{"compound": "near-interface V_O–N defect in the Al2O3/GaN(0001) stack", "system": "GaN(0001)/a-Al2O3, Ga face, interface 1, distance 0.8 Å into a-Al2O3", "method": "r²SCAN", "remark": "one site in one model; a lower structure may be missing; not checked against measurements", "binding energy with respect to free atomic nitrogen (positive if favorable) for a Fermi level at the GaN valence band edge [eV]": 2.54, "BE w.r.t. free N atom (positive = bound, midgap E_F in GaN) [eV]": 5.07}
{"compound": "CH3CH(CH3)OH(ads) → CH3CH(CH2)OH(ads) + H(ads) on Mo(110) at a C6H6 precoverage of 1.7 nm⁻²", "system": "periodic surface cell of 1.75 square nanometres", "method": "rev-vdW-DF2", "remark": "this method missed its lab check on clean surfaces' barriers; the clean surface's cell may differ in width", "transition-state energy relative to that on the clean surface, both referenced to the gas phase [eV]": 0.44}
{"compound": "monoclinic HfO2", "system": "defect pair of Si incorporated on the Hf sublattice and In incorporated on the Hf sublattice, charge 0, spin 1/2, about C1 symmetry, nucleus: Hf with 7 O at 2.05 to 2.23 Å, 3.1 Å from the atom with the most spin", "method": "r²SCAN on HSE06 geometries", "remark": "a lower, rearranged state exists; the isotropic part lacks core polarization", "isotropic component of the ¹⁷⁷Hf hyperfine tensor [MHz]": -9.36, "¹⁷⁷Hf dipolar HFC A_dip (A∥ = A_iso + 2A_dip) [MHz]": -0.45}
{"compound": "SnSSe(S-Sn-Se)/ZrS2 on sliding AbC AcB → AbC BaC, SnSSe on top and its atoms listed from the bottom", "system": "stacking notation starts at the bottom, capitals mark anions, common in-plane lattice imposed on the layers", "method": "rev-vdW-DF2", "remark": "not checked against measurements; sensitive to the choice of valence shells", "interlayer binding energy per area in AbC AcB stacking [meV/Å^2]": 17.75, "interlayer sliding barrier, starting from the AbC AcB stacking [meV per unit cell]": 20.16, "sliding energy barrier per unit area, starting from AbC AcB stacking [meV/Å^2]": 1.695, "interlayer sliding barrier, starting from the AbC BaC stacking [meV per unit cell]": 9.37, "ideal interlayer shear strength for sliding from AbC AcB stacking [MPa]": 367}
{"compound": "alpha-quartz SiO2", "space_group": "P3_221", "system": "defect pair of the Cu interstitial and B incorporated on the Si sublattice, total spin moment of 1 μB in the -1 charge state and 0 μB in the -2 charge state, with a metastable structure in the -1 charge state", "method": "r²SCAN + one-dimensional multiphonon theory with HSE06 coupling", "remark": "it has rearranged away from the named sites; one charge is never the lowest (negative U); the repulsion is overstated; such values missed their lab check badly, and real capture can be far faster", "direct multiphonon electron capture cross-section at 300 K, charge state -1 [cm²]": 3.2e-24}
{"compound": "O vacancy near the amorphous Al2O3/β-Ga2O3(-201) interface", "system": "1.4 Å into the a-Al2O3 from interface 1", "method": "HSE", "remark": "one site in one model; a metastable level; this method missed its lab check", "charge transition level (CTL) +1/0 with the β-Ga2O3 VBM set to zero [eV]": 3.50}
{"compound": "3 H added to a Si vacancy near the interface of a-SiO2 deposited on a-InGaZnO4", "system": "1.8 Å into the a-SiO2 from interface 1", "method": "TASK", "remark": "one site in one model; one charge is only metastable; includes a wider rearrangement of the stack; the same calculation in HSE06 missed its lab check", "defect level (+2/+1) above E_V of a-InGaZnO4 [eV]": -0.05}
{"compound": "monoclinic ZrO2", "system": "Pt incorporated on the Zr sublattice, total spin moment of 1 μB in the -3 charge state and 0 μB in the -4 charge state, with a metastable structure in the -3 charge state", "method": "HSE", "remark": "it has rearranged away from the named sites; one charge is never the lowest (negative U); the host also self-traps holes; such values missed their lab check", "emission FWHM at 0 K for hole capture in charge state -4 [eV]": 0.43}
{"compound": "orthorhombic PdSi", "space_group": "Pnma", "system": "unsupported 1.38-nm-thick nanosheet with (010) faces, made, 8-atomic-layer film with current flowing along [100] at 300 K", "method": "PBEsol + non-self-consistent spin-orbit coupling on rescaled r²SCAN geometries", "remark": "not checked against measurements", "ballistic Landauer conductance per unit width at μ − E_F = -0.2 eV [G₀/nm]": 7.67, "ballistic Landauer conductance per unit width at μ − E_F = -0.1 eV [G₀/nm]": 8.36, "ballistic Landauer conductance per unit width at μ − E_F = +0.1 eV [G₀/nm]": 8.45, "ballistic Landauer conductance per unit width at μ − E_F = +0.2 eV [G₀/nm]": 9.27}
{"compound": "gaseous SeCl(NHtBu)", "system": "name: (tert-butylamido)chloroselenium", "method": "ωB97X-D3(BJ)", "zero-point energy [eV]": 3.839}
{"compound": "hexagonal TaSi2", "space_group": "P6_222", "system": "C40-type structure, fully relaxed shear deformation in the (11-20)[0001] system", "method": "r²SCAN", "frequency of the softest zone-centre optical mode under 19.2% shear strain (negative values denote imaginary modes) [THz]": 2.01}
{"compound": "amorphous oxide of In and Zn in the atomic ratio 1:5", "system": "O atom (neighbours Zn at 1.91 Å (which has 4 O), Zn at 1.92 Å (4 O), Zn at 2.12 Å (5 O), Zn at 2.14 Å (4 O); 2.78 Å from the defect) at an O vacancy with one H 2.1 Å away (charge 0; as H on metal; the missing O was bonded to 4 Zn; the metals nearest to the vacant site are Zn at 1.9 Å, Zn at 2.0 Å, Zn at 2.1 Å, Zn at 2.4 Å and Zn at 2.7 Å)", "method": "HSE06 on r²SCAN geometries", "remark": "a learned potential made the glass; it may ionize in a larger cell; this form is never the stable one in HSE06", "s-projected atomic spin population (PAW sphere) [electrons]": 0.008, "p-orbital spin population in the atom's PAW sphere [electrons]": 0.042}
{"compound": "reaction Co(iPr-amd)2* → Co(CH3CH(CH2)NC(CH3)NCH(CH3)CH3)(iPr-amd)* + H* on Co/Si-terminated CoSi(100) precovered with 20.5 Co per nm²", "system": "1.56 nm² cell, iPr-amd: N,N'-diisopropylacetamidinate", "method": "r²SCAN+rVV10//rev-vdW-DF2", "remark": "the same calculation in rev-vdW-DF2 missed its lab check on clean surfaces' barriers; the energy of spin polarization is rev-vdW-DF2's; the slab's lower magnetic state isn't used; may be off by tenths of an eV, from the treatment of spin; may be bound too weakly, as this method favours another spin", "intrinsic activation energy of the surface step, from the adsorbed reactant [eV]": 0.59}
{"compound": "hexagonal Re", "space_group": "P6_3/mmc", "system": "interstitial F diffusion, at the highest-energy saddle point for 3D diffusion, F coordinated by 4 Re", "method": "r²SCAN", "shortest F-Re interatomic distance [Å]": 2.00, "d(F–nearest ideal Re site) [Å]": 1.53, "fluorine hopping distance [Å]": 1.62}
{"compound": "amorphous oxide of In and Ga in the atomic ratio 3:1", "system": "O atom (bonded to 2 In and 1 Ga; 2.87 Å from the defect) at an O vacancy holding two H (charge +2; as one H on metal and a hydroxyl; the missing O was bonded to 3 In and 1 Ga; nearest metals Ga at 2.0 Å, In at 2.1 Å, In at 2.2 Å, In at 2.4 Å and In at 3.6 Å)", "method": "r²SCAN", "remark": "not checked against measurements; a learned potential made the glass; without the cell's charged background, about 0.2 eV higher per unit of positive charge; with the core hole its sign may differ", "initial-state ΔBE(O 1s) vs. the O mean in the defect-free film [eV]": 0.15, "defect-induced initial-state shift in the O 1s binding energy of the same atom [eV]": 0.03}
{"compound": "4H-SiC", "space_group": "P63mc", "system": "Li on C's site, 4H polytype, quasi-cubic (k) C site, charge +1, Li relaxed off the site, like an interstitial beside a vacancy, no free-carrier scattering, 1e20 defects/cm³, averaged over directions", "method": "r²SCAN + T-matrix and Boltzmann transport", "remark": "this method missed its lab check on dopants that give free carriers; the defect's scattering is probably a little low", "κ_ph at T = 200 K [W/(m·K)]": 222, "κ_ph at T = 400 K [W/(m·K)]": 107, "κ_ph at T = 600 K [W/(m·K)]": 76.3}
{"compound": "CH2CH2CH2CHCHCH ring adsorbed on Si/Ti-terminated Ti5Si3(0001)", "method": "rev-vdW-DF2", "remark": "the program warned about an electronic state", "d(C_ads–Ti_surf), shortest [Å]": 2.30, "d(H_ads–Ti_surf), shortest [Å]": 1.96, "longest C–C bond in the adsorbed species [Å]": 1.55, "C-H bond length of the adsorbed species [Å]": 1.14}
{"compound": "short-circuited SrRuO3/PbTiO3/SrRuO3 (001) capacitor with a tetragonal P4mm film and RuO2-terminated electrodes", "system": "17 cation monolayers, PbO terminal planes, cubic perovskite SrRuO3 electrodes strained in-plane to the film, atomically sharp single-domain model, top-interface terminal cations all replaced by Ca, polarization directed toward the top interface", "method": "PBEsol on r²SCAN+rVV10 geometries", "remark": "not checked against measurements; sensitive to spin; a band edge is near the Fermi level in r2SCAN+rVV10, so carriers may spill into the film", "normal component of the electric field within the film (negative if directed against the polarisation) [MV/cm]": -3.5}
{"compound": "wurtzite ZnO", "space_group": "P6_3mc", "system": "Pt incorporated on the Zn sublattice, neutral, 2 unpaired electrons, Pt relaxed off the site, 1e20 defects/cm³, 300 K, relaxation-time approximation", "method": "HSE06 (partly with r²SCAN force constants) + T-matrix and Boltzmann transport", "remark": "the same calculation in r2SCAN missed its lab check; leaves out scattering by the defect's spin or reorientation", "frequency up to which the spectral thermal conductivity integrates to 50% of κ_lat [THz]": 3.0, "phonon mean free path at 50% cumulative thermal conductivity [nm]": 32}
{"compound": "near-interface N_O in an a-Al2O3/a-InGaZnO4 stack", "system": "distance to interface 2 = 0.4 Å, in a-Al2O3, nearest neighbors 2 × Al, 2 × In", "method": "r²SCAN", "remark": "one site in one model; the glass itself may hold the carrier; includes a wider rearrangement of the stack; an unsure charge correction; the same calculation in HSE06 missed its lab check", "defect level (+5/+4) above E_V of a-InGaZnO4 [eV]": 0.34, "defect level (+4/+2) above E_V of a-InGaZnO4 [eV]": 0.90}
{"compound": "amorphous oxide of Ga and Zn in the atomic ratio 5:1", "system": "Ga atom (bonded to 4 O; 3.97 Å from the defect) (the higher in shift of 2 such) at an O vacancy (charge 0; the missing O was bonded to 3 Ga and 1 Zn; nearest metals Ga at 1.6 Å, Ga at 1.8 Å, Ga at 2.1 Å, Zn at 2.7 Å and Ga at 3.5 Å)", "method": "r²SCAN", "remark": "not checked against measurements; a learned potential made the glass; with the core hole its sign may differ", "initial-state ΔBE(Ga 1s) vs. the Ga mean in the defect-free film [eV]": 0.04, "defect-induced initial-state shift in the Ga 1s binding energy of the same atom [eV]": -0.04}
{"compound": "Ge(100)-(2×1):H with one H per dimer atom", "system": "etch step (*Ge)2(*GeH)GeF + F2(g) → (*Ge)2GeF2 + *GeHF (F2 breaking the Ge-Ge dimer bond), lateral cell size: 1.28 nm²", "method": "r²SCAN+rVV10", "ZPE correction to the reaction energy (separated reactants → product) [eV]": 0.05}
{"compound": "an extra B atom in amorphous Ti60Ni40", "system": "in one cell, at the most stable site, with nearby atoms Ni 1.97, Ni 2.08, Ni 2.13, Ti 2.25, Ti 2.30, Ti 2.31, Ti 2.36, Ti 2.43 Å away, without zero-point energy", "method": "r²SCAN", "remark": "not checked against measurements; a learned potential made the glass", "per-atom solution energy at the ground-state site, relative to α-rhombohedral boron [eV]": -1.14}
{"compound": "cubic Pt", "space_group": "Fm-3m", "system": "unsupported 1.13-nm-thick nanosheet with (111) faces, made, 5 layers of atoms, upper face decorated with ordered nitrogen adatoms at an areal density of 7.5 nm⁻²", "method": "r²SCAN on rescaled PBEsol geometries", "remark": "not checked against measurements", "energy of adsorption per nitrogen atom from 1/2 N2, negative when bound, neglecting zero-point vibrations [eV]": 0.70}
{"compound": "gaseous SiH2(iPr)", "system": "name: dihydrido(isopropyl)silicon", "method": "binary-encounter-Bethe (BEB) theory on G0W0 levels//ωB97X-D3(BJ)", "remark": "this method missed its lab check", "maximum total electron ionization cross section σ_max [Å²]": 13.4}
{"compound": "amorphous multicomponent oxide with In, Ga and Zn cations in a mole ratio of 2:3:1", "system": "O atom (bonded to 1 In and 2 Ga; 2.99 Å from the defect) at an O vacancy (charge 0; the missing O was bonded to 1 In and 2 Ga; nearest metals Ga at 1.5 Å, In at 1.9 Å, Ga at 2.4 Å, Ga at 3.3 Å and Ga at 3.7 Å)", "method": "r²SCAN", "remark": "such values missed their lab check; a learned potential made the glass", "¹⁷O quadrupole coupling C_Q (eQV_zz/h) [MHz]": 2.83, "electric field gradient asymmetry parameter": 0.64}
{"compound": "•N=Si2 center near the interface of Si3N4 on Si(001)", "system": "3.0 Å into the amorphous Si3N4 from interface 1, total charge 0, reaction: N-H + H′2 → N-H′ + HH′", "method": "RPBE", "remark": "one path at one site in one model; the products have a lower arrangement; not checked against measurements", "final-state energy minus the summed energies of the separate neutral passivated site and gas-phase H2 molecule [eV]": 1.07}
{"compound": "magnesium and hafnium co-doped AlN, rocksalt phase, at 12.5% and 12.5% of the cation sites, respectively", "system": "no applied stress, one SQS realization with cell contents Al36Mg6Hf6N48", "method": "r²SCAN", "remark": "the same calculation in r2SCAN+rVV10 missed its lab check", "energy relative to the wurtzite-type (B4) structure [meV per formula unit]": 183.2}
{"compound": "gas-phase conversion of ReCl5 to Re(SiCl3)Cl4 via silylation by SiHCl3 with release of HCl", "method": "ωB97M-V//ωB97X-D3(BJ)", "remark": "not checked against measurements; strong spin-orbit coupling is left out", "enthalpic barrier at 298 K from infinitely separated reactants along the triplet reaction path [kJ/mol]": 123.1}
{"compound": "unsupported (101) nanosheet comprising 5 cationic layers of t-Hf0.5Zr0.5O2 (P42/nmc)", "system": "indices based on a 3.6 × 3.6 × 5.2 Å unit cell, layered Hf/Zr ordering, 3 adsorbed HCl per face, 45 Å² surface cell", "method": "LDA on r²SCAN+rVV10 geometries", "remark": "not checked against measurements; it may have no barrier to the lower form; only metastable", "energy above the monoclinic bulk (space group P21/c), with HCl referenced to the free molecule at 0 K [meV per cation]": 4.8}
{"compound": "oxygen grain-boundary diffusion along the CSL Σ5 (210)[001] symmetric tilt boundary in face-centred cubic silver", "method": "GGA-PBEsol", "remark": "the same calculation in r2SCAN missed its lab check", "ΔE_seg (reference: most stable solute site in bulk Ag, negative = segregation favored) [eV]": -0.80}
{"compound": "the reaction Rh(EtCp)(cod)* → Rh(cyclo[CCH2CH2CHCHCH2CH2CH])(EtCp)* + H* on Rh(211) precovered with 1.1 (EtCp) per nm²", "system": "1.78 nm² cell, cod: 1,5-cyclooctadiene", "method": "harmonic transition-state theory on optB88-vdW//rev-vdW-DF2", "remark": "the same calculation in rev-vdW-DF2 missed its lab check on clean surfaces' barriers; DFT didn't follow the whole path; may be too fast, as any rise to the separated fragments isn't counted", "log10 of the reactive sticking coefficient at 300 °C, neglecting site blocking by the layer": 0.0}